{"compound": "rhombohedral LiAuI2", "space_group": "R-3m", "method": "r2SCAN+rVV10", "electron effective mass [m0]": 0.35}
{"compound": "tetragonal TlSb4F13", "space_group": "I-4", "method": "r²SCAN", "electron effective mass [m0]": 1.40}